{"compound": "a-SiO2 terminated by OH at an areal density of 4.1 nm⁻²", "system": "band of the C-C stretch of CH bonded to two C and Hf (mixed with the skeletal bend at Hf bonded to five C, N and two O; the lower in wavenumber of 2 such; one mode per cell) at the reacting site after the step O-H* + O-Hf(C5H5)(NMe2)2* → (O)2Hf(C5H5)(NMe2)* + HNMe2 (earlier: HfCp(NMe2)3 binds at O-H and loses NMe2 as HNMe2), 1.5 nm² surface cell", "method": "r2SCAN+rVV10", "remark": "not checked against measurements; one small patch, and a learned potential made the glass; the product may have lower forms", "IR intensity per cell with the field normal to the surface [km/mol]": 1.4}
{"compound": "otherwise H-passivated (111) surface of Si", "system": "band of the bend of SiH bonded to three Si (2 modes per cell) at the reacting site after the step GeH4(g) → GeH3* + H* (at two neighbouring top atoms (bare Si and bare Si)), 1.2 nm² surface cell", "method": "PBEsol", "remark": "not checked against measurements; the product may have lower forms", "IR intensity per cell with the field normal to the surface [km/mol]": 0.1}